α-cristobalite SiO₂(101) slab with single (Q3) silanols at a coverage of 4.9 nm⁻², O atom (in HMgO; bonded to H and Mg; accepting an H bond from O) of the adsorbed product of the step O-Mg(C5H5)* + H2O → O-Mg(OH)* + CpH (earlier: MgCp2 binds at O-H and loses Cp as CpH), coverage 0.61 per nm²
functional: PBEsol ΔSCF on r2SCAN+rVV10 geometries
remark: its lab check passed, but had no case like this; the product may have lower forms
core-level O 1s binding energy (from the vacuum level of the adsorbate-free surface, calibrated to one measured line): 537.03 eV
core-level O 1s binding-energy shift (relative to the substrate's own line): -0.91 eV